DFT results

| Compound | Case | Method | Remark | q_Bader(attacked Se) [e] | Bader charge on the leaving Se atom [e] | net atomic charge of the molecule's O from Bader analysis [e] | Bader charge of the transferred hydrogen [e] |
|---|---|---|---|---|---|---|---|
| a-GeSe2 | reaction Se-Se + CH3OH → Se-OCH3 + H-Se of one molecule with one Se-Se bond, at one 2.38 Å bond picked for a low transition state, with the attacked Se bonded to 1 Ge and 1 Se, and the leaving Se to 1 Ge and 1 Se at an angle of 96° to the bond, with the molecule beside it, before it reacts | r²SCAN+rVV10 | a learned potential made the glass | -0.24 | -0.29 | -1.16 | 0.59 |